DFT-r2SCAN run on Sn2RuSe6 [P21/m] finished: volume = 25.6 Å³ per atom
DFT-r2SCAN run on orthorhombic Mg5O3 [Immm, No. 71] finished: calculated band gap = 0.10 eV
DFT-PBEsol run on TiV4As3 [Pnma] finished: shear modulus = 70 GPa, Young's modulus = 185 GPa
DFT-r2SCAN run on TcAu2Tl5 [P321] finished: formation energy = 0.02 eV per atom